orthorhombic sodium ferrate in Cmcm, no. 63 (spins antiparallel between neighbouring (001) planes) was studied in PBE, where its theoretical VBM–CBM gap equals 0.93 eV.